Calculated properties

transition-state theory on r2SCAN+rVV10 gives (cyclopentadienyl)tris(dimethylamido)hafnium adsorbed on a full inhibitor layer of benzotriazole (bound by benzotriazole + OH* → C6H4N3* + H2O; 4.2 per nm²) on amorphous HfO$_2$ with 6.7 OH/nm² (1.19 nm² periodic slab, gas held at 10 Pa) (remark: not checked against measurements; one patch of a glass that a learned potential made; with estimated vibrations) a log10(equilibrium coverage) of the molecularly adsorbed species at 250 °C, as a fraction of sites and with reactions neglected of -7.0.
transition-state theory on optB88-vdW//r2SCAN+rVV10 gives the reaction Ru(tmm)(CO)3 → Ru(tmm)(CO)2* + CO* (Ru(tmm)(CO)3 = tricarbonyl(trimethylenemethane)ruthenium) at a full inhibitor layer of phenylphosphonic acid (bound by PhPO3H2 → PC6H6O3* + ½ H2; 4.5 per nm²) on bare TiN(100) (1.78 nm² cell, gas at 10 Pa) (remark: not checked against measurements; from a constrained structure, not a true saddle; its electronic state is in doubt; with estimated vibrations) an Arrhenius activation energy at 250 °C, relative to the adsorbed state of 4.42 eV and a log10(k/s⁻¹) from the adsorbed state at 250 °C of -31.3.